Calculated properties

formula; system; method; remark; out-of-plane polar cation–anion displacement in cation layer 1 [Å]; out-of-plane polar cation–anion displacement in cation layer 2 [Å]; out-of-plane polar cation–anion displacement in cation layer 3 [Å]; out-of-plane polar cation–anion displacement in cation layer 4 [Å]; out-of-plane polar cation–anion displacement in cation layer 5 [Å]; out-of-plane polar cation–anion displacement in cation layer 6 [Å]
Pd(111)/Al0.67Sc0.33N(0001)/Pt(111) capacitor, listed top to bottom, with wurtzite Al0.67Sc0.33N, short-circuited; 8 cation planes thick, ordered alloy with zigzag chains of the rarer cation, fcc Pt and fcc Pd strained to fit the film, abrupt single-domain model, polarized toward the top interface, planes counted from the interface that the polarization points away from; r2SCAN+rVV10; not checked against measurements; 0.43; 0.51; 0.50; 0.50; 0.50; 0.50
wurtzite ZnO(0001) film sandwiched between Ta-terminated TaC(111) electrodes under short-circuit conditions; 8 cation planes thick, rock-salt TaC strained to fit the film, single domain, planes counted from the interface that the polarization points away from; r2SCAN+rVV10; "not checked against measurements; an interface reacted"; 0.65; 0.68; 0.66; 0.65; 0.64; 0.64